Computed values

Within DFT-r2SCAN, Si on Hf's site next to interstitial H in monoclinic HfO2 (space group P21/c) (charge +1, C1 symmetry, local vibrational mode: the 2nd highest of 6, a bend or wag of H across its bond to O) is found to have a harmonic wavenumber of 1093 cm-1 and a harmonic wavenumber (¹⁸O in place of ¹⁶O at an O 0.99 Å from the defect's H) of 1091 cm-1.
A complex of the hydrogen interstitial and substitutional silver in diamond cubic Si (space group #227) (charge -1, Cs symmetry, local vibrational mode: the 2nd highest of 2) was studied in HSE06 at r2SCAN's lattice, where its harmonic wavenumber (64-site cell, one k-point) equals 1166 cm-1.
The band of the antisymmetric C-H stretch of CH3 bonded to Si (6 modes per cell) at the reacting site after the step O-H* + SiMe3Cl → O-SiMe3* + HCl on surface-hydroxylated α-Al2O3(0001) with bridge-bonded OH at an areal density of 15.3 nm⁻² (slab model with a cell area of 1.4 nm²) was studied in HSE06-D3(BJ) (remark: such values missed their lab check in r2SCAN+rVV10; the product may have lower forms), where its harmonic wavenumber (intensity-weighted mean) equals 3116 cm-1.
Within PBEsol at r2SCAN's lattice, a complex of the oxygen interstitial and the oxygen interstitial in 4H-SiC (4H polytype, charge 0, Cs symmetry, local vibrational mode: the 3rd highest of 4, mostly of atoms other than the defect's O and O) (remark: may lie within the host's longitudinal optical band) is found to have a harmonic wavenumber of 965 cm-1.
Within PBEsol at r2SCAN's lattice, a nitrogen dopant on an oxygen site in InGaZnO4 (space group #10) (Ga and Zn ordered in rows, charge +4, C1 symmetry, local vibrational mode: the 3rd highest of 3 found about its light atoms, mostly of atoms other than the defect's N) (remark: its lab check passed, but had no case like this; further local modes may be missing) is found to have a harmonic wavenumber of 740 cm-1.
A gain peak (mostly the O-H stretch of hydrogen-bonded OH bonded to Si) in the infrared difference spectrum (after less before, reacting groups only, field normal to the surface, 20 cm-1 line width) of the step O-H* + InMe3 → O-InMe2* + CH4 on α-cristobalite SiO2(101) with 4.9 single silanols per nm² (1.6 nm² cell) was studied in r2SCAN+rVV10 (remark: such values missed their lab check in r2SCAN+rVV10; the product may have lower forms), where its harmonic wavenumber equals 3516 cm-1.
Within rev-vdW-DF2, the band of the symmetric Mo-O stretch of O bonded to Mo (one mode per cell) at the reacting site after the step Ge-H* + MoO2Cl2 → Ge-MoO2Cl* + HCl on H-passivated Ge(100)-2×1 surface made up of H–Ge–Ge–H dimers (slab model with a cell area of 1.3 nm²) (remark: the product may have lower forms) is found to have a harmonic wavenumber of 974 cm-1.
A complex of a germanium dopant on a silicon site and a carbon dopant on a silicon site in beta-Si3N4 (space group #176) (charge 0, Cs symmetry, local vibrational mode: the 4th highest of 4, in a phonon gap) was studied in DFT-r2SCAN (remark: its lab check passed, but had no case like this; may lie within the host's longitudinal optical band), where its harmonic wavenumber equals 767 cm-1 and its harmonic wavenumber (¹³C in place of ¹²C at the defect's C) equals 759 cm-1.